Calculated properties

SnCa2Ba3S6 [No. 5] by r2SCAN → cell volume per atom 28.7 Å3/atom
Ga3Os [No. 136], at 3 gigapascals by r2SCAN → cell volume per atom 17.5 Å3/atom
InSc2Mg [No. 225] by PBEsol → cell volume per atom 21.7 Å3/atom
MgNaP [No. 166] by r2SCANh → calculated lowest direct band-gap energy E_dir 2.697 eV